RbTe5Y3 [C2/m] / HSE / computed minimum direct energy gap 1.64 eV
RbPbCl3 [Pnma] / HSE / computed minimum direct energy gap 4.99 eV
AcCl6Cs2Na [Fm-3m] / r2SCAN0 / computed minimum direct energy gap 7.51 eV / density 3.48 g cm⁻³ / energy relative to competing phases 43 meV/atom
Pb2SnF6 [Imm2] / HSE / computed minimum direct energy gap 4.67 eV
alpha-quartz-type AsBO4 / HSE / computed minimum direct energy gap 6.75 eV / density 3.95 g cm⁻³ / energy relative to competing phases 41 meV/atom [lab value: density = 4.004 g/cm³ (high-pressure trigonal, quartz type, calculated from X-ray cell)]
GeLiPS [Pca21] / HSE / computed minimum direct energy gap 3.22 eV
As3Cd2Cs3Zn [P-62m] / HSEsol / computed minimum direct energy gap 0.74 eV / density 5.19 g cm⁻³
CsFHfO2 [P4/mmm] / HSE / computed minimum direct energy gap 4.82 eV
K3NaO2 [R-3m] / HSE / computed minimum direct energy gap 3.19 eV / density 2.38 g cm⁻³ / energy relative to competing phases 28 meV/atom
Ag2HgS2 [Pnnm] / HSE / computed minimum direct energy gap 1.42 eV
BaMgSi [P213] / HSE / computed minimum direct energy gap 1.35 eV
BeHF [P-4] / HSE / computed minimum direct energy gap 7.90 eV
C2O4Tl2 [P21/c] / HSE / computed minimum direct energy gap 4.00 eV
Ag2CsO4P [I-42m] / HSE / computed minimum direct energy gap 3.84 eV / density 5.70 g cm⁻³
BrCl3O4Si3 [C2] / r²SCAN / computed minimum direct energy gap 6.26 eV
AgBaInP2 [I-4m2] / HSE / computed minimum direct energy gap 0.92 eV
As2Ge5Zn [P2] / HSE / computed minimum direct energy gap 0.66 eV
CsLiAs2O6 [P1] / HSE / computed minimum direct energy gap 5.45 eV
AsBa2P5 [P1] / HSE / computed minimum direct energy gap 1.34 eV
CdLi6Se4 [P-42m] / HSEsol / computed minimum direct energy gap 3.01 eV / density 3.64 g cm⁻³ / energy relative to competing phases 44 meV/atom
Na3O5PZn [Pna21] / r²SCAN / computed minimum direct energy gap 3.37 eV
F3LiMg [R3c] / HSE / computed minimum direct energy gap 10.02 eV / density 2.93 g cm⁻³ / energy relative to competing phases 10 meV/atom
Au6Cs4S5 [P31m] / HSE / computed minimum direct energy gap 3.16 eV
AsLi2NaO4 [Pmn21] / HSE / computed minimum direct energy gap 6.29 eV
Gd2O13Th5 [P1] / r²SCAN / computed minimum direct energy gap 4.16 eV
I4InLi [I-4] / GGA-PBE / computed minimum direct energy gap 2.60 eV
I4PdRb2 [P4/mmm] / HSE / computed minimum direct energy gap 2.09 eV
B2BaO6Zr [R-3] / r²SCAN / computed minimum direct energy gap 4.88 eV
MgCd(CO3)2 [P-31c] / HSE / computed minimum direct energy gap 6.10 eV
Bi2IO4Pr [P4/mmm] / GGA-PBE (remark: 4f levels left out) / computed minimum direct energy gap 1.60 eV
AuSeTl [Cmcm] / HSE / computed minimum direct energy gap 1.06 eV
NbSiSe4Br4 [P-1] / HSE / computed minimum direct energy gap 1.80 eV